{"compound": "Sc10In3Sb3", "space_group": "P-62m, #189", "system": "neutral vacancy on the Sb sublattice, 32-atom supercell, referenced to the pure elements", "method": "DFT (r2SCAN)", "defect formation enthalpy ΔHf [eV]": 4.13}